CeCo2P2 (I4/mmm) by GGA-PBEsol => spin polarisation near the Fermi level -15.33 %, largest spin moment on one atom 0.658 μB